Computed values

Compound; System; Method; Smallest harmonic vibrational wavenumber ν̃_min [1/cm]
gaseous Al2(NiPr2)2H4; from the crystal with space group C2/c, 2 formula units per primitive cell; rev-vdW-DF2; 13